Formula	Symmetry	Theory	Remark	Result
titanium germanide Ti5Ge	Cmcm	r2SCAN	-	maximum magnetic moment on an individual atom 0.49 μ_B; μ0M 0.01 T; absolute value of the spin polarization at EF 3 %
scandium technetium oxide Sc6TcO12	R-3	r2SCAN	the magnetic order is undecided	maximum magnetic moment on an individual atom 0.55 μ_B; μ0M 0.00 T; energy of the lowest non-ferromagnetic order relative to the ferromagnetic state -0.6 meV per magnetic atom
barium gallium molybdenum sulfide BaGa2MoS6	P63/mcm	r2SCAN	the magnetic order is undecided	maximum magnetic moment on an individual atom 1.22 μ_B; μ0M 0.00 T; absolute value of the spin polarization at EF 0.00 %
Ag2MnCO2F6	C2/m	r2SCAN	the magnetic order is undecided	maximum magnetic moment on an individual atom 2.49 μ_B; μ0M 0.22 T; energy of the lowest non-ferromagnetic order relative to the ferromagnetic state 0.0 meV per magnetic atom